Simulation summary

hexagonal molybdenum tungsten selenide MoWSe4 (P-6m2, hexagonal) by HSE06+D3(BJ) => formation energy -0.70 eV/atom